DD-r²SCAN run on beta-Ga2O3 [C2/m], Br on O's site, in its lowest form at each charge (remark: not checked against measurements) finished: lowest principal value of the elastic dipole (positive if it expands the crystal) (charge +1, Fermi level at the valence band top) = 13.6 eV, middle principal value of the elastic dipole (positive if it expands the crystal) (charge +1, Fermi level at the valence band top) = 15.0 eV, highest principal value of the elastic dipole (positive if it expands the crystal) (charge +1, Fermi level at the valence band top) = 22.0 eV
DD-r²SCAN run on A-La₂O₃, oxygen vacancy, most stable configuration of each charge state (remark: the supercell may bias an open shell's anisotropy; not checked against measurements) finished: lowest principal value of the elastic dipole (positive if it expands the crystal) (charge +1, Fermi level at the valence band top) = 2.7 eV, middle principal value of the elastic dipole (positive if it expands the crystal) (charge +1, Fermi level at the valence band top) = 4.5 eV, highest principal value of the elastic dipole (positive if it expands the crystal) (charge +1, Fermi level at the valence band top) = 4.5 eV